## free-standing 2H-MoSe2 monolayer with Ni at the Mo site
hybrid DFT (HSE06) results
most stable charge with Fermi level in mid gap: 0.00 e
highest stable charge: 1 e
lowest stable charge: -1 e

## substrate-free 1L 2H-WSe2 with one Li adatom
rev-vdW-DF2 results
most stable charge with Fermi level in mid gap: 1 e